Formula, Symmetry, Theory, Remark, Top optical phonon [cm-1]
ordered Cd0.5Zn0.5Te, "P-4m2, No. 115", DFT (PBE), without LO-TO splitting, 159
TiTa2CN2, "P-6m2, No. 187", PET-OMat-S (machine-learned potential), without LO-TO splitting, 651